A Zn-for-Al substitution (Zn_Al) in w-aluminum nitride (q = -1, defect density 1×10²⁰ cm⁻³, RTA at 300 K, without phonon-carrier scattering) was studied in PBEsol (partly with r2SCAN force constants) + T-matrix and Boltzmann transport (remark: the same calculation in r2SCAN missed its lab check on dopants that give free carriers; the defect's scattering is probably a little low), where its ν at 50% cumulative κ_L equals 3.3 THz and its mean free path below which phonons carry 50% of the heat equals 330 nm.
An Al-for-La substitution (Al_La) in A-lanthanum oxide (charge +1, spin 1/2, about Cs symmetry, nucleus: La with 7 O at 2.32 to 2.67 Å, 2.67 Å from the atom with the most spin) was studied in r2SCAN on HSE06 geometries, where its Voronoi spin population of the atom equals 0.012 electrons.